Calculated properties

Calculations on a substitutional O dopant in C [Fd-3m, No. 227] (in its lowest form at each charge) with DD-r2SCAN yield a relaxation volume (charge +1, Fermi level at the valence band top) of 2.7 Å³, a relaxation volume (charge +1, Fermi level at the conduction band bottom) of 3.5 Å³, a slope of the formation energy with tensile biaxial strain in the (001) plane (charge +1, Fermi level at the valence band top) of -139 meV/%, a slope of the formation energy with tensile strain under uniaxial stress along [110] (charge +1, Fermi level at the valence band top, minimum over orientations) of -146 meV/% and a slope of the formation energy with tensile strain under uniaxial stress along [110] (charge +1, Fermi level at the valence band top, maximum over orientations) of 8 meV/%. Calculations on P on the N site adjacent to P on the N site in wurtzite GaN (in its lowest form at each charge) with DD-r2SCAN (remark: not checked against measurements) yield a relaxation volume (charge +2, Fermi level at the valence band top) of 26.7 Å³, a relaxation volume (charge +2, Fermi level at the conduction band bottom) of 38.7 Å³, a slope of the formation energy with tensile biaxial strain in the (001) plane (charge +2, Fermi level at the valence band top) of -429 meV/%, a slope of the formation energy with tensile strain under uniaxial stress along [100] (charge +2, Fermi level at the valence band top, minimum over orientations) of -232 meV/% and a slope of the formation energy with tensile strain under uniaxial stress along [100] (charge +2, Fermi level at the valence band top, maximum over orientations) of 30 meV/%.